Simulation summary

1. PbGeAs2, freestanding sheet: PBE+D3(BJ) (remark: doubtful: the smearing may have much effect on the result) mean 2D Young's modulus 52.71 N/m
2. TaSiCSn (Pmm2, no. 25), under an applied pressure of 2.5 GPa: r²SCAN lattice parameter along the a axis 2.960 angstrom, lattice constant b 3.076 angstrom, c-axis length 7.279 angstrom, density 8.514 g cm⁻³, avg. NN distance r_NN 2.125 angstrom, shortest Ta–neighbor distance in the first coordination shell 2.686 angstrom